[DFT (PBEsol)] Pd-Au-Bi compound Pd2Au2Bi in P4/mbm: unit-cell parameter a = 7.231 angstrom, unit-cell parameter c = 3.503 angstrom
[r2SCAN meta-GGA] indium bismuth sulfide (In2BiS) in Fddd: unit-cell parameter a = 8.509 angstrom, b-axis lattice constant = 8.535 angstrom, unit-cell parameter c = 11.74 angstrom, theoretical density = 7.330 g cm⁻³, mean NN distance = 2.786 angstrom, mean bond length at the S site for 6-fold coordination = 2.917 angstrom
[r2SCAN meta-GGA] niobium sulfide (Nb3S4) in P63/m, Sb-on-Nb substitution, sublattice concentration 1/12: unit-cell parameter a = 9.688 angstrom, unit-cell parameter c = 3.438 angstrom, doped-site bond distance d_avg, averaged over the 8 nearest neighbours = 2.852 angstrom, per-atom volume change ΔV/V0 = 4.634 %
[r2SCAN meta-GGA] Co-Ni-Cu compound CoNiCu3 in Cm: unit-cell parameter a = 4.304 angstrom, b-axis lattice constant = 2.487 angstrom, unit-cell parameter c = 10.48 angstrom, theoretical density = 9.208 g cm⁻³, mean NN distance = 2.485 angstrom, mean bond length at the Ni site for 12-fold coordination = 2.491 angstrom
[HSE06+D3] InSiS3 in P-31m: unit-cell parameter a = 6.190 angstrom, unit-cell parameter c = 6.710 angstrom, theoretical density = 3.566 g cm⁻³, mean NN distance = 2.235 angstrom, average spacing between neighboring layers = 6.710 angstrom
[r2SCAN meta-GGA] Sr-Ca-Pd-In compound Sr2CaPd4In3 in C222, K-on-Sr substitution, sublattice concentration 1/6: unit-cell parameter a = 6.691 angstrom, b-axis lattice constant = 6.702 angstrom, unit-cell parameter c = 10.93 angstrom, doped-site bond distance d_avg, averaged over the 17 nearest neighbours = 3.631 angstrom, per-atom volume change ΔV/V0 = 0.115 %
[r2SCAN meta-GGA] Au-Ga-Bi compound Au9Ga2Bi in P6/mmm: unit-cell parameter a = 8.816 angstrom, unit-cell parameter c = 3.317 angstrom
[r2SCAN meta-GGA] Fe-Co compound FeCo5 in P-62m: unit-cell parameter a = 4.277 angstrom, unit-cell parameter c = 4.087 angstrom